Computed values

crystal	symmetry	system	method	remark	result
reaction 2 Al3Ta(s) + Ta(CH3O)5(g) → 5/3 Al2O3(s) + 2/3 Al4C3(s) + 3 TaC(s) + 15/2 H2(g)	-	-	optB88-vdW//rev-vdW-DF2	this method missed its lab check, putting depositions too far uphill	electronic contribution to the reaction energy -15.02 eV; Gibbs free energy of reaction at 200 °C and 1 bar partial pressure of each gas -19.25 eV; Gibbs free energy of reaction at 300 °C and 1 bar partial pressure of each gas -19.78 eV; Gibbs free energy of reaction at 400 °C and 1 bar partial pressure of each gas -20.33 eV
3C-SiC (F-43m) with Ga on 3.7% of the Si sites (1.8×10²¹ cm⁻³)	-	periodic array of neutral dopants, at the undoped r2SCAN lattice, no spin-orbit coupling	TASK on r²SCAN geometries	not checked against measurements	free-hole density normalized to the dopant density (p/N_dop) 1
an isolated pair of neutral Kr and Mo atoms	-	lowest electronic state found, relative to the separate atoms	scalar-relativistic MP2	not checked against measurements	E_int at R = 3 Å 0.126 eV; E_int at R = 3.25 Å 0.041 eV; E_int at R = 3.5 Å 0.001 eV
bare α-Al2O3(0001)	-	ordered monolayer of the carboxylic acid C13H10O2 (R-COOH → RCOO* + H*, R = biphenyl-4-yl, H* on a surface anion), 2.56 molecules per nm², 1 per cell	rev-vdW-DF2	this kind of calculation missed its lab check	coating thickness t (highest atom of the surface before coating to highest atom of the monolayer, H ignored) 8.4 Å
the gas-phase dissociation Sb(SiMe3) → Sb + SiMe3	-	-	B2GP-PLYP-D3(BJ)//ωB97X-D3(BJ)	not checked against measurements	bond dissociation energy at 0 K 2.32 eV
splitting of the SiHF-Si bond by H2O at a (100)-type edge atom of a water-solvated ten-atom silicon cage with dangling bonds saturated by hydrogen	-	3 further explicit waters, in pure water, associative path	PBE0-D3(BJ)/SMD//B3LYP-D4	this method missed its lab check	Gibbs energy of activation at 25 °C taken as the largest increase from the reactants or any preceding minimum 74.4 kJ mol⁻¹; log10 of the per-bond transition state theory rate in s⁻¹ at 25 °C in pure H2O -0.2
IGZO	P2/m, monoclinic	defect pair of a Zn-on-Ga antisite and H at an interstitial site, Ga and Zn ordered in rows, charge 0, Cs symmetry, local vibrational mode: the highest of 3, mainly a stretch of O-H	DFT (r2SCAN)	-	fractional contribution of the defect's hydrogen atom to the kinetic energy of the mode 0.94; fraction of the mode's kinetic energy on one O atom 0.97 Å from the defect H atom 0.06
Cl-terminated Si(001)-(2×1) except at the reaction site	-	reaction Cl* + H* → HCl(g) (recombinative desorption) at the two atoms of one dimer (Si-Cl and Ge-H), 2.36 nm² cell	r²SCAN+rVV10	this method missed its lab check on barriers	Ea 2.17 eV; reverse activation energy from the adsorbed products 0.15 eV; overall activation energy, largest rise from any state to a later one, with desorption included 2.65 eV
iPr-dad adsorbed on Al/Ni-terminated NiAl(110)	-	iPr-dad: 1,4-diisopropyl-1,4-diazabutadiene	detailed balance with unit sticking on optB88-vdW//rev-vdW-DF2	the same calculation in rev-vdW-DF2 missed its lab check on binding energies	lg(k_des/s⁻¹) at T = 200 °C -3.8; lg(k_des/s⁻¹) at T = 300 °C 0.2; lg(k_des/s⁻¹) at T = 400 °C 3.0
complex of RhH(CO)4 with atomic hydrogen that precedes the gas-phase abstraction yielding Rh(CO)4 and H2	-	doublet	ωB97X-D3(BJ)	-	entropy change from the isolated reactants at 298 K and 1 bar -48.4 J/(mol K); total Hirshfeld charge of the reactant 1 fragment -0.01 e; integrated spin density on the atoms of reactant 1 0.01
Mo(110) (clean surface)	-	reaction [C5H14NSi]* + GaMe3 → Me* + [C5H14NSi]GaMe2* (GaMe3 = trimethylgallium) at a full inhibitor layer of (dimethylamino)trimethylsilane (bound by SiMe3(NMe2) → SiC5H14N* + ½ H2; 2.0 per nm²), 1.54 nm² cell, gas at 10 Pa	transition-state theory on rev-vdW-DF2//r²SCAN+rVV10	not checked against measurements; from a constrained structure, not a true saddle; the product can fall back, so it assumes a further step that takes 1 s; with estimated vibrations	log10(r_net / s⁻¹) per site at 150 °C, competing reactions neglected -16.9; log10(r_net / s⁻¹) per site at 250 °C, competing reactions neglected -16.4; log10(r_net / s⁻¹) per site at 350 °C, competing reactions neglected -16.1
amorphous Ga-Zn-O with Ga:Zn = 1:5	-	H atom (neighbours Zn at 1.73 Å (which has 4 O), Zn at 1.80 Å (4 O); nearest O at 2.47 and 2.67 Å) at interstitial H (charge 0; as H on metal; nearest metals Zn at 1.7 Å, Zn at 1.8 Å, Zn at 3.0 Å, Zn at 3.2 Å and Zn at 3.3 Å)	HSE06 on r²SCAN geometries	a learned potential made the glass; this form is never the stable one in HSE06	isotropic hyperfine coupling a_iso(¹H) 736 MHz; principal value of A(¹H) with the smallest magnitude 735 MHz; intermediate-magnitude principal value of the ¹H hyperfine tensor 736 MHz; ¹H HFCC (largest-magnitude principal component) 738 MHz
Si(110), with one H on each top Si atom, after adsorbing 1.6 HF per nm²	-	removal of one surface atom as SiHF2(g), 1.25 nm² cell	RPBE//r²SCAN+rVV10	not checked against measurements; a rebuilt layer, which a real surface needn't reach; an upper bound	lowest-energy removal cost among the sites examined, any ligands taken off the surface 2.43 eV
gaseous As(SiMe3)Cl2⁻	-	doublet, anion of: dichloro(trimethylsilyl)arsine	ωB97X-D3(BJ)	-	Hirshfeld charge of the arsenic atom -0.01 e; Hirshfeld charge on the trimethylsilyl ligand -0.19 e; Hirshfeld q_min(Cl) -0.41 e; most positive Cl net atomic charge by Hirshfeld partitioning -0.40 e; net Hirshfeld spin population at the As site 0.77; Hirshfeld spin population on the trimethylsilyl ligand 0.09
the gas-phase dissociative electron attachment e⁻ + SF4Br → SF3Br + F⁻	-	-	B2GP-PLYP-D3(BJ)//ωB97X-D3(BJ)	not checked against measurements; a species has a lower, rearranged form; the neutral has a lower form	thermodynamic energy threshold E_thr at 0 K -1.92 eV
Rh self-diffusion along the Σ5 (310)[001] symmetric tilt boundary in fcc Rh	-	-	RPBE	the same calculation in r2SCAN missed its lab check	energy of formation of a Rh vacancy 1.23 eV; formation energy of the Rh self-interstitial atom (SIA) 1.00 eV
Cl-loss channel forming Ge(OH)3⁻ in DEA to gaseous GeCl(OH)3	-	-	PBE0-D3(BJ)//ωB97X-D3(BJ)	not checked against measurements	thermodynamic energy threshold E_thr at 0 K 1.68 eV
a-In–Ga–Zn–O with cation ratio In:Ga:Zn = 1:1:2	-	In atom (neighbours O at 2.09, 2.14, 2.14, 2.14, 2.27 and 2.59 Å; nearest metal In at 3.03 Å; 3.8 Å from the defect) at an O vacancy (charge +1; the missing O was bonded to 1 In, 1 Ga and 2 Zn; nearest metals Zn at 1.8 Å, Zn at 2.1 Å, In at 2.1 Å, Ga at 2.4 Å and Zn at 3.5 Å)	HSE06 on r²SCAN geometries	a learned potential made the glass; it may ionize in a larger cell; this form is never the stable one in HSE06	local s spin magnetization inside the PAW sphere 0.003 electrons; p component of the local spin magnetization in the PAW sphere 0.000 electrons; d-orbital spin population in the atom's PAW sphere 0.000 electrons
reaction 2 IrSi(s) + IrCp(CO)2(g) → Ir3Si(s) + SiO2(s) + 23/4 C(s) + 5/4 CH4(g)	-	-	RPBE//rev-vdW-DF2	this method missed its lab check, putting depositions too far uphill	electronic contribution to the reaction energy -5.24 eV; Gibbs free energy of reaction at 200 °C and 1 bar partial pressure of each gas -4.69 eV; Gibbs free energy of reaction at 300 °C and 1 bar partial pressure of each gas -4.59 eV; Gibbs free energy of reaction at 400 °C and 1 bar partial pressure of each gas -4.47 eV
gaseous SnH2I2	-	name: dihydridodiiodotin	r²SCAN-D4//ωB97X-D3(BJ)	not checked against measurements; probably a little low, as the bonds to iodine come out too short	EA_vert 0.51 eV; vertical detachment energy (VDE) of the anion 2.82 eV
amorphous In-Zn oxide (In:Zn = 1:2)	-	O atom (neighbours Zn at 1.91 Å (which has 3 O), Zn at 1.95 Å (4 O), Zn at 2.00 Å (4 O), Zn at 2.07 Å (5 O); 2.73 Å from the defect) at an O vacancy (charge 0; the missing O was bonded to 1 In and 3 Zn; nearest metals In at 1.9 Å, Zn at 2.0 Å, Zn at 2.5 Å, Zn at 2.6 Å and Zn at 3.3 Å)	HSE06 on r²SCAN geometries	such values missed their lab check; a learned potential made the glass; the structure isn't a minimum in HSE06; includes a lasting rearrangement of the glass	¹⁷O quadrupolar coupling constant C_Q 3.24 MHz; quadrupole asymmetry parameter η 0.15
tungsten	Im-3m, cubic	vacancy-mediated jump of one Fe solute atom into an adjacent vacant W site, 2.74 Å jump with fractional vector 0.5, 0.5, 0.5	PBEsol + a wind-force scattering model	the same calculation in r2SCAN missed its lab check; its sign is often wrong in transition metals	wind effective valence times resistivity, K, with the current parallel to the atomic jump (negative sign for a wind force along the electron flow) -66 μΩ-cm
Al self-diffusion along the coherent interface of Al(111) with Ti-terminated TiN(111)	-	matched at 1:1 surface cells, rotated by 0°, TiN strained by -5.6% and -5.6%	RPBE	the same calculation in r2SCAN missed its lab check; an idealized interface	Q ∥ [-101] (incl. any defect formation) 1.24 eV; Q ∥ [1-21] (incl. any defect formation) 1.24 eV
aqueous conversion of [Cu(C3H10N2)(H2O)]⁺ (distorted trigonal planar, singlet, ligand bound by 2 amine N) to [Cu(C3H10N2)(H2O)2]⁺ (tetrahedral, singlet, ligand bound by 2 amine N)	-	balanced by liquid water; ligand, in any protonation state: 1,3-diaminopropane	r²SCAN-D4/SMD//B3LYP-D4 with no outer waters	not checked against measurements	standard Gibbs free energy change at 25 °C 5.6 kJ mol⁻¹